Computed values

rev-vdW-DF2//r2SCAN+rVV10 gives the reaction Hf(NMe2)4 → Hf(NMe2)3* + NMe2* (Hf(NMe2)4 = tetrakis(dimethylamido)hafnium) at a full inhibitor layer of 1,3-dimethylimidazol-2-ylidene (bound by IMe → C5H7N2* + ½ H2; 3.4 per nm²) on bare (110) face of tungsten (surface cell area 1.48 nm²) (remark: not checked against measurements) a transition-state level, with the zero of energy at the separated reactants of 2.25 eV, an activation energy from the adsorbed state of 2.83 eV, a change in transition-state energy due to the inhibitor (inhibited − uninhibited, most favorable site on each) of 5.25 eV and a ΔE$_{r}$ for forming the adsorbed products from the non-interacting reactants of 1.85 eV.

optB88-vdW//r2SCAN+rVV10 gives the reaction O-H* + MoCl5 → O-MoCl4* + HCl at a full inhibitor layer of acetylacetone (enol) (bound by Hacac + OH* → C5H7O2* + H2O; 3.6 per nm²) on amorphous Al$_{2}$O$_{3}$ film surface with an areal OH density of 7.2/nm² (surface cell area 1.11 nm²) (remark: not checked against measurements; a surface atom is drawn up, over an unknown barrier; an unconfirmed saddle; one patch of a glass that a learned potential made; the slab has a lower form) a transition-state level, with the zero of energy at the separated reactants of 0.83 eV and a change in transition-state energy due to the inhibitor (inhibited − uninhibited, most favorable site on each) of 2.06 eV.

rev-vdW-DF2//r2SCAN+rVV10 predicts that the reaction HfCl4 → HfCl3* + Cl* at a full inhibitor layer of aniline (bound by aniline → C6H6N* + H*; 1.4 per nm²), less one molecule per cell, on dried amorphous SiO$_{2}$ surface exposing strained Si sites (free OH density 1.4 nm⁻²) (surface cell area 1.45 nm²) (remark: not checked against measurements; one patch of a glass that a learned potential made; the slab has a lower form) has a transition-state level, with the zero of energy at the separated reactants of -0.47 eV, an activation energy from the adsorbed state of 0.75 eV, a change in transition-state energy due to the inhibitor (inhibited − uninhibited, most favorable site on each) of 0.13 eV and a ΔE$_{r}$ for forming the adsorbed products from the non-interacting reactants of -2.82 eV.

rev-vdW-DF2//r2SCAN+rVV10 predicts that the reaction [C7H5O2]* + Ru(EtCp)2 → EtCp* + [C7H5O2]Ru(EtCp) (Ru(EtCp)2 = bis(ethylcyclopentadienyl)ruthenium) at a full inhibitor layer of benzoic acid (bound by PhCOOH + NH2* → C7H5O2* + NH3; 4.3 per nm²) on amorphous Si$_{3}$N$_{4}$ with 4.3 NH$_{2}$ and 4.3 NH per 100 Å² of surface (surface cell area 1.16 nm²) (remark: not checked against measurements; from a constrained structure, not a true saddle; its edge-sharing tetrahedra may be unusually reactive; one patch of a glass that a learned potential made; the slab has a lower form) has a transition-state level, with the zero of energy at the separated reactants of 10.23 eV and an activation energy from the adsorbed state of 10.87 eV.

r2SCAN+rVV10 predicts that the reaction MoO2Cl2 → MoO2Cl2* (between the inhibitors) at a full inhibitor layer of bis(dimethylamino)dimethylsilane (bound by SiMe2(NMe2)2 → SiC6H17N2* + ½ H2; 1.9 per nm²) on bare (0001) face of ruthenium (surface cell area 1.57 nm²) (remark: not checked against measurements; the inhibitors move aside, over an unknown barrier; the top may be a constrained point on the way into the layer) has a transition-state level, with the zero of energy at the separated reactants of -0.92 eV.

optB88-vdW//r2SCAN+rVV10 predicts that the reaction Hf(NEtMe)4 → HfC12H32N4(H)* (in which the surface's O-H bond parts, with what it took from the surface in brackets; Hf(NEtMe)4 = tetrakis(ethylmethylamido)hafnium) at a full inhibitor layer of aniline (bound by aniline + OH* → C6H6N* + H2O; 4.2 per nm²) on amorphous HfO2 with 6.7 OH per nm² (1.19 nm² cell) (remark: not checked against measurements; a surface atom is drawn up, over an unknown barrier; an unconfirmed saddle; one patch of a glass that a learned potential made) has a transition-state level, with the zero of energy at the separated reactants of 0.82 eV and a change in transition-state energy due to the inhibitor (inhibited − uninhibited, most favorable site on each) of 2.56 eV.

RPBE//r2SCAN+rVV10 gives the reaction Ru(EtCp)(NC4H4) → C11H12NRu* + H* (by C-H scission; Ru(EtCp)(NC4H4) = (ethylcyclopentadienyl)(pyrrolyl)ruthenium) on bare (111) face of copper (surface cell area 0.88 nm²) (remark: r2SCAN+rVV10 missed its lab check on barriers; crowded by its periodic images) a transition-state level, with the zero of energy at the separated reactants of 2.95 eV.

r2SCAN+rVV10 gives the reaction PH3(g) → PH2* + H* (dissociative adsorption) at the two atoms of one dimer (bare Ge and bare Ge) on clean Si0.5Ge0.5(001)-2×1, strained to the lattice of Si (−2.0%) (2.36 nm² cell) (remark: this method missed its lab check on barriers; one random arrangement of the alloy) a ΔE‡ measured from the infinitely separated reactants of -0.13 eV and an energy barrier of the reverse step of 1.42 eV.

rev-vdW-DF2//r2SCAN+rVV10 gives the reaction [C2H6N]* + Mo(PhEt)2 → [C2H6N]Mo(PhEt)* + PhEt (Mo(PhEt)2 = bis(ethylbenzene)molybdenum) at a full inhibitor layer of bis(dimethylamino)dimethylsilane (bound by SiMe2(NMe2)2 → SiC4H12N* + C2H6N*; 1.1 per nm²), less one molecule per cell, on clean TiN(100) (surface cell area 1.78 nm²) (remark: not checked against measurements; a structure isn't fully relaxed; from a constrained structure, not a true saddle; its electronic state is in doubt; the true top may be higher) a transition-state level, with the zero of energy at the separated reactants of 1.47 eV.

r2SCAN+rVV10 predicts that the reaction Si-H + HBr → Si-Br + H2 of one molecule with one Si-H bond in a-SiN:H with 20 at.% H (Si$_{44}$N$_{62}$H$_{26}$ model) (lowest obtained in a survey of bonds of the same type) (remark: barely checked against measurements; the glass is a bond-switching model; probably about 0.2 eV too low, to judge by coupled cluster on molecules; the molecule may have easier ways to react) has a transition-state energy relative to the gas-phase molecule and pristine glass of 0.77 eV.

HSE06-D3(BJ)//r2SCAN+rVV10 gives the reaction O-H* + Ru(EtCp)2 → O-Ru(EtCp)* + EtCpH (Ru(EtCp)2 = bis(ethylcyclopentadienyl)ruthenium) at a full inhibitor layer of trimethoxy(propyl)silane (bound by Si(nPr)(OMe)3 + H* → SiC5H13O2* + CH4O; 1.6 per nm²) on amorphous Ta$_{2}$O$_{5}$ film surface with an areal OH density of 4.7/nm² (surface cell area 1.27 nm²) (remark: not checked against measurements; an unconfirmed saddle; one patch of a glass that a learned potential made; the slab has a lower form) a transition-state level, with the zero of energy at the separated reactants of 0.92 eV, an activation energy from the adsorbed state of 1.96 eV and a change in transition-state energy due to the inhibitor (inhibited − uninhibited, most favorable site on each) of 0.83 eV.

PBE0-D3(BJ) on r2SCAN+rVV10 geometries predicts that the reaction Si-C + H2O → Si-OH + H-C of one molecule with one Si-C bond in amorphous SiCN:H with a hydrogen content of 39 at.% (simulation cell Si$_{36}$N$_{22}$C$_{28}$H$_{54}$) (for a single site chosen for its low-energy transition state, bond length 1.91 Å, the Si under attack bound to 1 N and 3 C and the departing C to 4 Si, Si–C–Si angles to the bond 99°, 102° and 108°) (remark: barely checked against measurements; the glass is a bond-switching model; other bonds change too; probably about 0.2 eV too low, to judge by coupled cluster on molecules; the highest of 3 saddles) has a transition-state energy relative to the gas-phase molecule and pristine glass of 0.86 eV and an activation energy E$_{a}$ from the lowest-energy pre-reaction state at the bond of 1.05 eV.